ZnInGe [F-43m, cubic] | DFT (LDA) | formation energy: 0.2 eV/atom
ordered Sn0.2Si0.8C [I-4m2, tetragonal] | DFT-PBEsol | formation energy: 0.0 eV/atom
LiRh2Sn [Fm-3m, cubic] | RPBE | formation energy: -0.5 eV/atom
Sr3HfSn2S9 [Cmmm] | DFT-PBE (remark: doubtful: it includes the strain energy of another functional's geometry) | formation energy: -1.1 eV/atom
TiMoN [I-4m2, tetragonal] | PET-MAD-S 1.6 (machine-learned potential) | formation energy: -1.0 eV/atom
AuCdGe8 [Cmmm, orthorhombic] | PET-OMAD-S (machine-learned potential) | formation energy: 0.1 eV/atom
Hf2TiS6 [C2/m, monoclinic] | MS2 (remark: doubtful: it includes the strain energy of another functional's geometry) | formation energy: -1.6 eV/atom
Ge5HfN8 [I-4, tetragonal] | DFT-PBE (remark: doubtful: it includes the strain energy of another functional's geometry) | formation energy: -0.1 eV/atom
Zn2PbSb [Pm, monoclinic] | DFT-PBE | formation energy: 0.1 eV/atom
Cs4CaMn3F12 [R-3m, rhombohedral] | PBE+U | formation energy: -3.2 eV/atom
Mo4SeTe7 [Pm] | DFT (LDA) (remark: doubtful: it includes the strain energy of another functional's geometry) | formation energy: -0.3 eV/atom
ordered YSc0.5In0.5N2 [R-3m, rhombohedral] | DFT-PBE | formation energy: -1.2 eV/atom
ordered In0.25Al0.75Sb [Pmm2, orthorhombic] | PET-OMAD-S (machine-learned potential) | formation energy: -0.1 eV/atom
FeCoMn2B4 [Pm, monoclinic] | DFT-PBE (remark: doubtful: it includes the strain energy of another functional's geometry) | formation energy: -0.4 eV/atom
RbCd3CoF9 [Cc, monoclinic] | PBE+U | formation energy: -2.4 eV/atom
AgNi2Sn [Pmm2, orthorhombic] | DFT-PBEsol | formation energy: 0.0 eV/atom